Compound & Space group & Theory & Result \\
\hline
NaYS4 & P4/nbm & HSE & calculated bandgap energy 1.9 eV \\
BaBiO3 & P-1 & GGA-PBEsol & G 30 GPa; Young's modulus (Y) 77 GPa \\